DFT results

Task: estimate the GFN1-xTB (tight binding) result for NbW2MoSe8 [Imm2, no. 44].
Answer: bulk modulus 52 GPa

Q: What does r2SCAN give for the (11-20) surface of Y4AgHg2In [R-3m, no. 166] (slab thickness = 12.9 Å)?
A: The density of electronic states g(E) within roughly 0.2 eV on either side of the Fermi level is 0.817 states/eV per atom.

Q: What does r2SCAN give for Co3NiSi8 [Pm-3m]?
A: The density of electronic states g(E) within roughly 0.4 eV on either side of the Fermi level is 0.264 states/eV per atom.

Task: estimate the PBE result for the (001) surface of TiCr2Si6 [C222, no. 21] (slab thickness = 6.3 Å) (remark: doubtful).
Answer: work function Φ 4.4 eV